AgHfSn$_2$ (P4/nmm)
functional: r2SCAN meta-GGA
mass per unit volume: 10.22 g/cm^3
decomposition energy ΔE$_d$ (compound minus competing phases): 37 meV/atom
atomization energy per atom: 4.10 eV/atom
DOS at E$_F$: 0.44 per eV per atom

ilmenite-type MnGeO3 (R-3)
functional: r²SCAN+U
mass per unit volume: 5.57 g/cm^3
decomposition energy ΔE$_d$ (compound minus competing phases): -11 meV/atom
experiment: MnGeO3 (orthopyroxene, Pbca): density = 4.777 g/cm³ (calculated from lattice constants, X-ray diffraction)

CoZnPF (Pnma)
functional: r²SCAN+rVV10
mass per unit volume: 5.63 g/cm^3
decomposition energy ΔE$_d$ (compound minus competing phases): 317 meV/atom
atomization energy per atom: 3.71 eV/atom
DOS at E$_F$: 0.14 per eV per atom

F$_7$Na$_2$Os (P-1)
functional: r2SCAN meta-GGA
mass per unit volume: 4.05 g/cm^3
decomposition energy ΔE$_d$ (compound minus competing phases): 24 meV/atom
atomization energy per atom: 4.09 eV/atom

Al$_4$IrRe (F222)
functional: r2SCAN meta-GGA
mass per unit volume: 9.57 g/cm^3
decomposition energy ΔE$_d$ (compound minus competing phases): -39 meV/atom
atomization energy per atom: 5.50 eV/atom

CuGaAl2O5 (C2/m)
functional: r2SCAN meta-GGA
mass per unit volume: 4.87 g/cm^3
decomposition energy ΔE$_d$ (compound minus competing phases): 64 meV/atom
atomization energy per atom: 5.58 eV/atom

BGaHfO$_5$ (P-1)
functional: r2SCAN meta-GGA
mass per unit volume: 6.90 g/cm^3
atomization energy per atom: 6.51 eV/atom

IrO$_5$Sc$_2$ (P2$_1$/c)
functional: r2SCAN meta-GGA
mass per unit volume: 6.72 g/cm^3
decomposition energy ΔE$_d$ (compound minus competing phases): 119 meV/atom
atomization energy per atom: 6.32 eV/atom

NaNi$_3$O$_{12}$Te$_2$ (P-3)
functional: r2SCAN meta-GGA
mass per unit volume: 5.38 g/cm^3
decomposition energy ΔE$_d$ (compound minus competing phases): 58 meV/atom
atomization energy per atom: 4.03 eV/atom
DOS at E$_F$: 0.37 per eV per atom

ORuTi$_2$ (P2$_1$/m)
functional: r2SCAN meta-GGA
mass per unit volume: 6.92 g/cm^3
decomposition energy ΔE$_d$ (compound minus competing phases): 89 meV/atom
atomization energy per atom: 6.36 eV/atom
DOS at E$_F$: 0.29 per eV per atom

BiSb$_2$Se$_5$ (C2/m)
functional: r²SCAN+rVV10
mass per unit volume: 6.26 g/cm^3
decomposition energy ΔE$_d$ (compound minus competing phases): 26 meV/atom
atomization energy per atom: 3.00 eV/atom

As$_3$NbNi$_2$ (Pnma)
functional: r²SCAN+rVV10
mass per unit volume: 7.98 g/cm^3
decomposition energy ΔE$_d$ (compound minus competing phases): 112 meV/atom
atomization energy per atom: 4.67 eV/atom
DOS at E$_F$: 0.55 per eV per atom

NO$_2$YZr (P6$_3$cm)
functional: r2SCAN meta-GGA
mass per unit volume: 5.39 g/cm^3
decomposition energy ΔE$_d$ (compound minus competing phases): -20 meV/atom
atomization energy per atom: 7.22 eV/atom

Mn2IrPt (P4/mmm)
functional: r2SCAN meta-GGA
mass per unit volume: 14.59 g/cm^3
decomposition energy ΔE$_d$ (compound minus competing phases): 48 meV/atom
atomization energy per atom: 5.38 eV/atom
DOS at E$_F$: 0.78 per eV per atom

Hg2Te (P3m1)
functional: r²SCAN+rVV10
mass per unit volume: 9.24 g/cm^3
decomposition energy ΔE$_d$ (compound minus competing phases): 11 meV/atom
atomization energy per atom: 1.43 eV/atom
DOS at E$_F$: 0.12 per eV per atom

BaMoO$_6$Sn (P-1)
functional: r2SCAN meta-GGA
mass per unit volume: 5.45 g/cm^3
decomposition energy ΔE$_d$ (compound minus competing phases): 66 meV/atom
atomization energy per atom: 5.51 eV/atom